DFT-r2SCAN gives a (310) slab of L12 Pt₃Nd a vacuum work function of 3.74 eV.